dissociation of adsorbed SiH₄ into adsorbed SiH₃ and H on N(CH₃)₂-precovered Mo(110) (2.7 N(CH₃)₂ per nm²), A = 1.12 nm²; harmonic transition-state theory on RPBE//rev-vdW-DF2; log10 of the backward rate constant in s⁻¹ (300 °C, per site at unit coverages) 8.7; log10 of the reaction probability per collision from the gas (300 °C, if the layer doesn't block it) 0.0
acac_ad + HCOOH_ad → Hacac_ad + HCOO_ad on the (100) surface of Ir, Hacac: acetylacetone (enol), acac: acetylacetonate; harmonic transition-state theory on rev-vdW-DF2 (remark: this method missed its lab check on barriers; the barrier may be too low, as DFT didn't follow the whole path); log10 of the backward rate constant in s⁻¹ (300 °C, per site at unit coverages) 6.9
reaction Rh(CH2CHCHCH)(Cp)* → Rh(Cp)* + CH2CHCHCH* on Rh(100); harmonic transition-state theory on RPBE//rev-vdW-DF2 (remark: the barrier may be too low, as DFT didn't follow the whole path); log10 of the backward rate constant in s⁻¹ (300 °C, per site at unit coverages) -0.6
dissociation of adsorbed HCHO into adsorbed CH₂ and O on C₂H₅-precovered Ru(0001) (5.9 C₂H₅ per nm²), A = 1.02 nm²; harmonic transition-state theory on rev-vdW-DF2 (remark: this method missed its lab check on clean surfaces' barriers; the layer rearranges into a higher form than its reference, and a lower one may exist); log10 of the backward rate constant in s⁻¹ (300 °C, per site at unit coverages) -4.4